Calculated properties

We ran r2SCAN ΔSCF on an O atom (of a hydroxyl; neighbours In at 2.27 Å (which has 5 O), In at 2.28 Å (5 O), In at 2.29 Å (6 O); H at 0.967 Å; 0.97 Å from the defect) at interstitial H (charge +1; as a hydroxyl; nearest metals In at 2.5 Å, Ga at 2.6 Å, In at 2.7 Å, In at 2.7 Å and In at 2.7 Å) in amorphous oxide with a metal composition of In:Ga:Zn = 3:1:1 (remark: a learned potential made the glass; without the cell's charged background, about 0.2 eV higher per unit of positive charge) and found that its core-level O 1s binding-energy shift (relative to its element's mean in the defect-free film) is 1.82 eV.

When an O atom (bonded to 3 Hf at 2.01 to 2.20 Å; 3.1 Å from the defect's centre; 4.3 Å into the amorphous HfO2 from the electrode's outer plane) at interstitial N (2.2 Å into the amorphous HfO2 from the electrode's outer plane) in a stack of amorphous HfO2 sandwiched between TiN(001) electrodes is calculated with LAK ΔSCF on r2SCAN geometries (remark: atoms' shifts narrowly missed their lab check; one small model of the interface; the stack has a lower, rebuilt form; includes a wider rearrangement of the stack), the core-level O 1s binding-energy shift (relative to the same atom without the defect) is -1.20 eV.

When a surface O atom (bonded to 3 La, and to In of the adsorbate; 0.8 Å below the adsorbate-free surface's top heavy atom) beside the adsorbed product of the step O-H* + InMe3 → O-InMe2* + CH4 on hydroxylated hexagonal La2O3(0001) (10.0 OH/nm²) (coverage 0.83 per nm²) is calculated with PBEsol ΔSCF on r2SCAN+rVV10 geometries (remark: its lab check passed, but had no case like this; one of several forms of this termination; the surface is metastable, as it has a lower form; the substrate's O line converged slowly; the product may have lower forms; a little less sure, as it converged slowly), the core-level O 1s binding-energy shift (relative to the substrate's own line) is 0.50 eV.

We ran r2SCAN ΔSCF on an O atom (neighbours Zn at 1.88 Å (which has 4 O), Zn at 1.92 Å (4 O), In at 2.27 Å (6 O), Zn at 2.47 Å (4 O); 2.57 Å from the defect) at an O vacancy with one H 2.9 Å away (charge -1; as H on metal; the missing O was bonded to 4 Zn; the metals nearest to the vacant site are Zn at 1.1 Å, Zn at 1.6 Å, Zn at 2.2 Å, Zn at 3.2 Å and Zn at 3.3 Å) in amorphous oxide with a metal composition of In:Ga:Zn = 1:1:4 (remark: not checked against measurements; a learned potential made the glass; metals trap two of the electrons, and in HSE06 such forms are almost never as stable as charge +1; includes a lasting rearrangement of the glass; without the cell's charged background, about 0.2 eV higher per unit of positive charge) and found that its core-level O 1s binding-energy shift (relative to its element's mean in the defect-free film) is -0.84 eV.

We ran r2SCAN ΔSCF on an O atom (of a hydroxyl; neighbours Ga at 1.87 Å (which has 4 O), Ga at 2.06 Å (5 O); H at 0.972 Å; 0.97 Å from the defect) at interstitial H (charge +1; as a hydroxyl; nearest metals Ga at 2.4 Å, Ga at 2.5 Å, Ga at 2.6 Å, Ga at 2.8 Å and Ga at 3.1 Å) in amorphous In-Ga oxide (In:Ga = 1:5) (remark: a learned potential made the glass; includes a lasting rearrangement of the glass; without the cell's charged background, about 0.2 eV higher per unit of positive charge) and found that its core-level O 1s binding-energy shift (relative to its element's mean in the defect-free film) is 1.05 eV.

When an O atom (of a hydroxyl; neighbours Ga at 1.90 Å (which has 4 O), Zn at 1.97 Å (4 O); H at 1.032 Å; 1.03 Å from the defect) at interstitial H (charge +1; as a hydroxyl; nearest metals Ga at 2.3 Å, Zn at 2.3 Å, Ga at 2.7 Å, Ga at 3.0 Å and Ga at 3.6 Å) in amorphous ternary oxide containing gallium and zinc in a mole ratio of 5 to 1 is calculated with LAK ΔSCF on r2SCAN geometries (remark: a learned potential made the glass; without the cell's charged background, about 0.2 eV higher per unit of positive charge), the core-level O 1s binding-energy shift (relative to its element's mean in the defect-free film) is 0.71 eV.

When a pair made of a Si dopant on an Y site and a F dopant on an O site (Si_Y–F_O) in bixbyite O3Y2 (charge +2, on the Y site with 6 O at 2.25 to 2.33 Å, atom: O with 1 Si at 1.69 Å and 3 Y at 2.42 to 2.54 Å, 1.7 Å from the defect) is calculated with HSE06 ΔSCF on r2SCAN geometries (remark: such values missed their lab check), the core-level O 1s binding-energy shift (relative to the perfect crystal) is 1.77 eV.

When an O atom (bonded to 4 Hf at 2.08 to 2.41 Å; 4.6 Å from the defect's centre; 5.2 Å into the amorphous HfO2 from the other interface) at an O vacancy (charge +2; 4.2 Å into the amorphous HfO2 from the interface) in a stack of amorphous HfO2 on monolayer WS2 is calculated with PBEsol ΔSCF on HSE06+D3(BJ) geometries (remark: atoms' shifts narrowly missed their lab check; one small model of the interface), the core-level O 1s binding-energy shift (relative to the mean line inside the amorphous HfO2 without the defect) is 0.71 eV, the initial-state part of the O 1s shift (relative to the mean line inside the amorphous HfO2 without the defect) is 0.80 eV and the final-state (screening) part of the O 1s shift (relative to the mean line inside the amorphous HfO2 without the defect) is -0.09 eV.

We ran HSE06 ΔSCF on r2SCAN+rVV10 geometries on an O atom (bonded to C, and to Zr of the surface) of intact adsorbed EtCOOH on pristine (-111) facet of m-ZrO2 (coverage 0.75 per nm²) (remark: not checked against measurements; at best metastable, as a reacted form is lower; a bond of the surface opens) and found that its core-level O 1s binding-energy shift (relative to O bonded to C in gaseous EtCOOH) is -1.93 eV.

We ran PBEsol ΔSCF on r2SCAN+rVV10 geometries on an O atom (in C3H11AlNO3; bonded to H and O; accepting an H bond from O) of the adsorbed product of the step O-AlH2(NMe3)* + O3 → O-AlH(NMe3)(OOOH)* (earlier: AlH3(NMe3) binds at O-H and loses H as H2) on α-cristobalite SiO2(101) with 4.9 single silanols per nm² (coverage 0.61 per nm²) (remark: not checked against measurements; the product may have lower forms; less sure, as electrons probably drifted into a level that the hole pulls down) and found that its core-level O 1s binding-energy shift (relative to O bonded to O in gaseous O3) is -1.34 eV.

We ran HSE06 ΔSCF on an O atom (bonded to 3 Hf at 1.97 to 2.08 Å; 3.0 Å from the defect's centre; 0.6 Å into the amorphous HfO2 from the SiO2/HfO2 interface nearest the channel's upper face) at an O vacancy (charge +2; 1.6 Å into the amorphous HfO2 from the SiO2/HfO2 interface nearest the channel's upper face) in a stack of HfO2/SiO2 on Si(001) (remark: atoms' shifts narrowly missed their lab check; one small model of the interface; includes a wider rearrangement of the stack; atoms move off their sites; the defect has rebonded away from its first site; a final state kept from drawing electrons into an empty level; includes this model's interface dipole; not converged with the cell's size) and found that its core-level O 1s binding-energy shift (relative to the mean line inside the amorphous SiO2 on the channel's upper face without the defect) is -0.76 eV.

We ran r2SCAN ΔSCF on HSE06 geometries on an O atom (bonded to 3 Hf at 2.00 to 2.28 Å; 2.4 Å from the defect's centre; 4.5 Å into the amorphous HfO2 from the interface) at an O vacancy (charge +2; 3.7 Å into the amorphous HfO2 from the interface) in a stack of amorphous InGaZnO4 capped with amorphous HfO2 (remark: atoms' shifts narrowly missed their lab check; one small model of the interface; includes a wider rearrangement of the stack) and found that its core-level O 1s binding-energy shift (relative to the mean line inside the amorphous HfO2 without the defect) is 0.87 eV.

We ran PBEsol ΔSCF on r2SCAN+rVV10 geometries on an O atom (bonded to H and C; donating an H bond to O) of intact adsorbed acetylacetone (enol) on pristine In0.5Ga0.5As (110) facet (coverage 0.69 per nm²) (remark: not checked against measurements; the alloy is an ordered stand-in; less sure, as electrons probably drifted into a level that the hole pulls down) and found that its core-level O 1s binding-energy shift (relative to O bonded to H and C in gaseous Hacac) is -0.29 eV.

When an O atom (bonded to 3 Al at 1.79 to 1.89 Å; 7.6 Å from the defect's centre; 2.8 Å into the amorphous Al2O3 from the interface) at interstitial H (charge -1; 2.3 Å into the amorphous HfO2 from the interface) in a stack of amorphous Al2O3 capped with amorphous HfO2 is calculated with PBEsol ΔSCF on HSE06 geometries (remark: atoms' shifts narrowly missed their lab check; one small model of the interface), the core-level O 1s binding-energy shift (relative to the mean line inside the amorphous Al2O3 without the defect) is -0.33 eV, the initial-state part of the O 1s shift (relative to the mean line inside the amorphous Al2O3 without the defect) is -0.37 eV and the final-state (screening) part of the O 1s shift (relative to the mean line inside the amorphous Al2O3 without the defect) is 0.04 eV.

We ran HSE06 ΔSCF on r2SCAN geometries on a hydroxyl's O at interstitial H (charge -1; with two electrons trapped on metals) in amorphous oxide with a metal composition of In:Ga:Zn = 2:1:3 (remark: a learned potential made the glass; without the cell's charged background, about 0.2 eV higher per unit of positive charge; most sites may ionize in a larger cell; some sites aren't minima in HSE06; most sites include a lasting rearrangement of the glass; most sites are probably less stable than at charge +1) and found that its core-level O 1s binding-energy shift (relative to its element's mean in the defect-free film, mean over 29 sites) is 0.93 eV, its core-level O 1s binding-energy shift (relative to its element's mean in the defect-free film, lowest of 29 sites) is -0.12 eV, its core-level O 1s binding-energy shift (relative to its element's mean in the defect-free film, highest of 29 sites) is 1.90 eV, its core-level O 1s binding-energy shift (relative to its element's mean in the defect-free film, mean over the 5 sites where it's bonded to 2 In and 1 Zn) is 0.81 eV, its core-level O 1s binding-energy shift (relative to its element's mean in the defect-free film, mean over the 6 sites where it's bonded to 1 In and 2 Zn) is 1.19 eV and its core-level O 1s binding-energy shift (relative to its element's mean in the defect-free film, mean over the 4 sites where it's bonded to 3 Zn) is 0.88 eV.

When Ti on Hf's site next to Y on Hf's site in HfSiO4 in I41/amd (charge -1, atom: O with 1 Si at 1.61 Å, 1 Ti at 2.09 Å and 1 Y at 2.22 Å, 2.1 Å from the defect) is calculated with PBEsol ΔSCF on r2SCAN geometries (remark: such values missed their lab check), the core-level O 1s binding-energy shift (relative to the perfect crystal) is -0.74 eV.